| compound | space group | theory | heat of formation [eV per atom] |
|---|---|---|---|
| HfCo2In | Fm-3m | OFR2 | -0.33 |